Computed values

Within r²SCAN+rVV10, tetragonal Br10 Cs4 Ge3 (I4/mmm) is found to have a density of states effective mass for electrons of 0.75 mₑ, an effective DOS Nc (T = 300 K) of 1.6e+19 cm⁻³, an E_CB2 − E_CB1 of 0.00 eV, a mh of 0.14 mₑ, an effective hole mass for density of states calculations of 0.33 mₑ and a Nv at 300 K of 4.7e+18 cm⁻³. orthorhombic In1 Mn1 Sc1 Te3 (Cmcm) was studied in r²SCAN+rVV10, where its density of states effective mass for electrons equals 5.6 mₑ, its effective DOS Nc (T = 300 K) equals 3.4e+20 cm⁻³, its splitting between the lowest CB and the next like-spin CB equals 0.00 eV, its mh equals 0.62 mₑ, its effective hole mass for density of states calculations equals 1.4 mₑ and its Nv at 300 K equals 4e+19 cm⁻³.